Calculated properties

With r2SCAN+rVV10, we obtain for strontium lead telluride (Sr₃PbTe₄) in P4/mmm an energy above hull of 8 meV/atom, a cohesive energy of 4.01 eV/atom, a density of 5.60 g/cm³ and a formation energy with spin-orbit coupling of -1.614 eV/atom.